Simulation summary

monoclinic Cu2GeS3 in Cc, -1.5% biaxial strain in the (001) plane by r2SCAN+D3(BJ)-ATM → elastic strain energy 4.486 meV per atom, ⟨σ∥⟩ (tension positive) -2.693 GPa
MgCdZn2O4 in #160 by PET-MAD-S 1.6 (machine-learned potential) → lowest zone-center optical phonon frequency (negative if imaginary) 44.85 cm-1, average κL at room temperature 17.34 W/m·K, 300 K lattice thermal conductivity (LTC) transverse to the c axis 22.52 W/m·K, lattice thermal conductivity in the c direction at room temperature 6.994 W/m·K, directionally averaged lattice thermal conductivity at room temperature without isotope scattering 18.67 W/m·K
In4N2PAs in #160 by MS-PBEl → average DOS within approximately ±0.2 eV of the Fermi level 0.115 states/eV per atom
AlB3PAs3 in #6 by TASK → calculated minimum direct energy gap 0.783 eV